Calculated properties

A (102)-oriented surface of BeC2CaO6 [Pc] was studied in r²SCAN (remark: may be polar), where its specific surface energy equals 0.79 J/m2.
Within r²SCAN, a (001)-oriented surface of neodymium manganese tin silicide NdMn2SnSi [I4mm] is found to have a specific surface energy of 1.32 J/m2.